- Sr3BaO4 (Cmmm, #65): PBEsol+D3(BJ) theoretical smallest direct gap 2.648 eV
- Hg2Pb6TeSSe6 (I4mm, #107): DFT (r2SCAN) formation energy -0.5 eV/atom
- SnGeSeTe (R3m, #160), +1% uniaxial strain along [0001]: vdW-DF3-opt1 theoretical band gap 0.2 eV
- MgGaInO4 (R3m, #160): DFT (PBEsol) volume 12 Å³/atom
- Na2CN2 (C2/m), +2% biaxial strain in the (001) plane, other dimensions held: TASK theoretical band gap 5.6 eV
- W7Ta (P4/mmm, #123), +1% biaxial strain in the (100) plane: DFT (PBEsol) volume 16 Å³/atom
- Ti3W2C5 (R-3m, #166): DFT (r2SCAN) formation energy -0.6 eV/atom
- Sr2AsBr (R-3m, #166): BEEF-vdW hole mass (harmonic mean over directions) 0.670 m_e, shear modulus (Hill average) 17.05 GPa, Young's modulus (Hill average) 42.15 GPa, elastic constant C11 56.72 GPa, elastic constant C12 15.98 GPa
- SrAl2HfO6 (R32): DFT (PBEsol) electron effective mass 0.66 m_e
- Bi2Sc6SbS3 (C2/m, #12), on the lattice of Sc6Bi2SbSe3: DFT (r2SCAN) mean distance to the nearest neighbour 2.785 Å, mean distance from the S site to its 6 nearest neighbours 2.733 Å
- RuYSr2O6 (P4/mmm, #123): DFT (r2SCAN) volume 14 Å³/atom
- Al3Ga5Te3Se5 (P3m1, #156), +3.6% shear strain between [11-20] and [1-100]: r²SCAN+D3(BJ) hole mass (harmonic mean over directions) 0.291 m_e, energy relative to the unstrained cell 3.700 meV/atom, shear stress 1.243 GPa
- CoRuV6 (Pm-3, #200): PET-OMat-S (machine-learned potential) (remark: without LO-TO splitting) highest zone-center phonon 349 cm-1
- Pd3Cu2 (R-3m): DFT (LDA) volume 13 Å³/atom
- WHfCSi (R3m, #160), at 20 GPa: DFT (r2SCAN) mean Fermi velocity 3.705 10⁵ m/s
- Sr2In6Cd (P-3m1): r²SCAN+rVV10+SOC volume 27 Å³/atom
- CuCo6 (C2/m, #12): DFT (r2SCAN) magnetic moment 1.6 μB/atom
- VTaB4 (Pmma, #51): MACE-MPA-0 (machine-learned potential) volume 8 Å³/atom
- Ru7Mo6 (R-3m, #166), on the lattice of Mo6Co7: HLE17 theoretical band gap 0.0 eV
- TaZrHfS6 (P3m1, #156), at 2 GPa: rev-vdW-DF2 density of states within about 0.2 eV of the Fermi level 0.299 states/eV per atom
- Zn5MgS6 (C222, #21): evGW0@PBEsol onset of strong absorption (10 per μm) 4.953 eV, reflectance at 589 nm 15.21 %, refractive index at 589 nm 2.279, extinction coefficient at 589 nm 0.000, refractive index at 193 nm 2.994, extinction coefficient at 193 nm 0.853
- Co6Ir3MoNb2 (Pmmm, #47), -2.4% biaxial strain in the (001) plane: DFT (PBEsol) magnetic moment 0.0 μB/atom
- ZnCoBa2O2S2 (P3m1, #156), +1.2% biaxial strain in the (0001) plane: hybrid DFT (HSE06) largest spin moment on one atom 2.317 μB
- SnCa6SiNF (F-43m, #216): HISS volume 23 Å³/atom
- Cs3RbF4 (Im-3m): PET-MAD-S 1.6 (machine-learned potential) (remark: without LO-TO splitting) highest zone-center phonon 152 cm-1
- CoAg2Sn4 (C2/m), on the lattice of PdAg2Sn4: PET-OMat-S (machine-learned potential) bulk modulus 46 GPa
- Zn2CuRu (Fm-3m, #225): RPA@r²SCAN formation energy 0.0 eV/atom
- Be2CdMgS4 (P3m1, #156): DFT (r2SCAN) theoretical smallest direct gap 2.644 eV
- LiS (F-43m, #216): WC (remark: doubtful: it includes the strain energy of another functional's geometry) energy relative to the P63/mmc structure 679.4 meV/atom
- Hg4ZnBeS2Se4 (Cm, #8): PET-OMat-S (machine-learned potential) lowest optical phonon at the zone centre (negative if imaginary) 24.76 cm⁻¹
- Cd3SbBr3 (Pm, #6): hybrid DFT (HSE06) electron effective mass 0.19 m_e
- NiCo (Pmma, #51), at 20 GPa: DFT (r2SCAN) density of states within about 0.2 eV of the Fermi level 0.648 states/eV per atom, mean Fermi velocity 3.844 10⁵ m/s, spin polarisation near the Fermi level -61.43 %, shear modulus (Hill average) 112.7 GPa, Young's modulus (Hill average) 301.9 GPa, largest spin moment on one atom 1.961 μB [experimental value: NiCo (Fm-3m) at ambient pressure: ordered moment = 1.8 μB (for Co, neutron diffraction); NiCo (fcc, Fm-3m) at ambient pressure: shear modulus = 69.6 GPa, Young's modulus = 183.4 GPa (tensile test)]